Task: estimate the r2SCAN+rVV10 result for AuSeO3 in P-1, triclinic (absolute temperature 600 K).
Answer: median mean free path of heat-carrying phonons 4.7 nm, thermal-conductivity-weighted median phonon group velocity 1.7 km/s and median phonon scattering time for heat-carrying modes 3.3 ps

Task: estimate the r2SCAN + spin-orbit coupling result for electrons in Cs2Pb(NO3)2Cl2 in I4_1/amd, tetragonal.
Answer: highest power factor normalised by the relaxation time at 300 K 6.4 ×10¹⁰ W/(m K² s), highest power factor normalised by the relaxation time at 600 K 12 ×10¹⁰ W/(m K² s) and highest power factor normalised by the relaxation time at 900 K 15 ×10¹⁰ W/(m K² s)

Q: What does DFT-r2SCAN give for LaPtAgAl2 in P4/nmm?
A: The a-axis resistivity at 300 K is 28 μΩ·cm and the c-axis resistivity at 300 K is 79 μΩ·cm.

Task: estimate the DFT-r2SCAN result for scandium sesquiselenide (Sc2Se3) in Fddd, orthorhombic.
Answer: hole Fröhlich coupling constant 0.95 and Fröhlich coupling constant αe 0.98